{"compound": "BaAg2Sb2", "space_group": "P4/nmm", "method": "PBEsol+D3(BJ)", "DOS within ~0.2 eV of E_F [states/eV per atom]": 0.345}
{"compound": "Ra2Sn", "space_group": "Fm-3m", "system": "(311)-oriented surface, slab thickness = 10.2 Å", "method": "DFT-PBEsol", "DOS within ~0.2 eV of E_F [states/eV per atom]": 0.939}